First-principles data

crystal & symmetry & system & method & remark & result \\
\hline
(010)-oriented O$_{2}$PdRb$_{2}$ surface & Immm & film 9.2 angstroms in thickness & SevenNet-0 (machine-learned potential) & - & E$_{surf}$ 0.63 J m⁻² \\
Ti2Si & P63/mmc & (10-10) surface, 15.2 Å film & DFT-LDA & - & vacuum work function 4.29 eV \\
Cu₄Ge₂SeSTe₄ & Cm & - & PET-OMAD-S (machine-learned potential) & - & ΔH$_{f}$ -0.11 eV atom⁻¹ \\
InAl4P5 & I-4 & (100) surface, 8.8 Å film & DFT (PBEsol) & - & conduction band minimum below the vacuum level 5.05 eV \\
As$_{2}$NRu$_{2}$Sr$_{2}$ & C2/m & Sb on the As site (SbAs), site fraction 1/8 & HSEsol & - & density of states within about 0.4 eV of the Fermi energy 0.387 states/eV per atom \\
Bi$_{4}$Cu$_{3}$La$_{3}$ & I$\bar{4}$3d & As on the Bi site (AsBi), site fraction 1/16 & DFT (r2SCAN) & - & energy of substitution -0.41 eV \\
Nb4Mo & I4/m & (110) surface, 20.6 Å film & HSE12 & - & vacuum work function 3.69 eV \\
HP3-S$_{2}$Si & - & Mg on the Si site (MgSi), site fraction 1/8 & mTASK & - & calculated maximum bandgap in the neighbourhood of the Fermi energy 4.479 eV; calculated energy gap between occupied and unoccupied states 0.000 eV \\
Al$_{3}$IrSc$_{4}$ & Pmmm & neutral antisite Ir on the Sc sublattice (IrSc) (next to 4 Al, 4 Ir and 6 Sc), 32-atom supercell, elemental reference states & r²SCAN-L & doubtful: it includes the strain energy of another functional's geometry & ΔE$_{f}$ 0.75 eV \\
AsMo$_{2}$P & Pmc2$_{1}$ & - & DFT (PBEsol) & - & density of states within about 0.4 eV of the Fermi energy 0.612 states/eV per atom; Hill-averaged shear modulus G$_{H}$ 105.1 GPa; E$_{Hill}$ 268.9 GPa; max. Γ phonon freq. (computed cell) 386.2 1/cm; energy of mixing ΔE$_{mix}$ (reference states: MoAs and MoP, both in space group Pnma) 22.52 meV atom⁻¹; isotropic Poisson ratio (VRH) 0.279 \\
(10$\bar{1}$1)-oriented AgPd$_{2}$Sn$_{4}$ surface & R$\bar{3}$m & film 7.5 angstroms in thickness & DFT (r2SCAN) & - & density of states within about 0.2 eV of the Fermi energy 0.348 states/eV per atom \\
Al$_{5}$GaLa$_{2}$ & Amm2 & Cd on the Ga site (CdGa), site fraction 1/4 & DFT (PBEsol) & - & energy of substitution 0.73 eV \\
AgNi$_{8}$Y$_{3}$ & R3m & - & r²SCAN+SOC & - & density of states within about 0.4 eV of the Fermi energy 0.804 states/eV per atom \\
GaHgITe & - & Cd on the Ga site (CdGa) in a sheet, site fraction 1/9 & DFT-LDA & doubtful: the moment doesn't fit the electron count, so bands are partly filled on this k-mesh & total spin moment per cell 0.500 μ_B; highest spin magnetic moment among all atomic sites 0.105 μ_B \\
Al$_{3}$Ga$_{5}$N$_{5}$P$_{3}$ & P3m1 & Ge on the Ga site (GeGa) (site 4 of 5), site fraction 1/15 & hybrid DFT (HSE06) & - & energy of substitution 1.56 eV \\
Cs2MoO2S2 & C2/c & (001) surface, 13.1 Å film & hybrid DFT (HSE06) & - & calculated bandgap energy 3.46 eV \\
(100)-oriented F$_{5}$K$_{2}$Ti surface & Immm & film 6.0 angstroms in thickness & DFT (r2SCAN) & - & magnetic moment per atom 0.12 μB/atom \\
CuGa$_{4}$La$_{2}$Rh$_{3}$ & P$\bar{4}$m2 & Pt on the Rh site (PtRh) (4-fold site), 8.33% Pt-doped & HISS & - & density of states within about 0.4 eV of the Fermi energy 0.537 states/eV per atom \\
CLaO & C2/m & As on the C site (AsC), site fraction 1/8 & DFT (PBEsol) & - & cell length a 7.059 Å; unit cell dimension b 3.973 Å; unit-cell parameter c 7.426 Å; average nearest-neighbor distance at the doped site 1.751 Å; relative variation of the volume per atom 3.094 % \\
GeSb2Te4 & Pbam & neutral Sb-on-Ge antisite, 28-atom cell, from the pure elements & PET-OMAD-S (machine-learned potential) & doubtful: it includes the strain energy of another functional's geometry & ΔE$_{f}$ -0.04 eV \\
GeI$_{4}$La$_{4}$Pb & C2/m & - & r²SCAN+D3(BJ) & - & cell volume per atom 39.1 A^3/atom \\
MgSnZr$_{6}$ & P$\bar{6}$m2 & - & DFT (PBEsol) & - & density of states within about 0.4 eV of the Fermi energy 0.895 states/eV per atom \\
Cd$_{2}$MgSeTe$_{2}$ & P1 & Sb on the Se site (SbSe) (next to 2 Cd and 2 Mg), site fraction 1/6 & hybrid DFT (HSE06) & doubtful: it includes the strain energy of another functional's geometry & energy of substitution 2.60 eV \\
O$_{4}$TiW & I$\bar{4}$m2 & - & DFT (PBEsol) & - & single-crystal elastic constant C44 60.49 GPa; isotropic Poisson ratio (VRH) 0.266 \\
AgLa$_{2}$Ni$_{4}$Si$_{3}$ & P$\bar{4}$m2 & - & HISS & - & density of states within about 0.4 eV of the Fermi energy 0.462 states/eV per atom \\
ReTe2 & Pa-3 & (001) surface, 9.8 Å film & vdW-DF2 & - & vacuum work function 4.65 eV \\
(110)-oriented AgInSn surface & F$\bar{4}$3m & film 4.7 angstroms in thickness & hybrid DFT (HSE06) & - & vacuum work function 4.24 eV \\
MoS$_{7}$TeW$_{3}$ & P3m1 & Bi on the Te site (BiTe), site fraction 1/4 & mBEEF & - & calculated energy gap between occupied and unoccupied states 0.000 eV \\
(110)-oriented BNbO$_{4}$ surface & F$\bar{4}$3m & film 5.4 angstroms in thickness & DFT (PBEsol) & - & E$_{surf}$ 2.04 J m⁻² \\
NiRhZn$_{2}$ & Fm$\bar{3}$m & neutral vacancy on the Rh sublattice (VRh), periodic cell with 32 atoms & DFT (PBEsol) & - & density of states within about 0.4 eV of the Fermi energy 0.390 states/eV per atom \\
MgSiYb & Pnma & Ag on the Mg site (AgMg), site fraction 1/8 & DFT (r2SCAN) & - & density of states within about 0.4 eV of the Fermi energy 5.016 states/eV per atom \\
(110)-oriented Nb$_{9}$Ta surface & P4/mmm & film 4.6 angstroms in thickness & DFT (PBEsol) & - & E$_{surf}$ 2.36 J m⁻² \\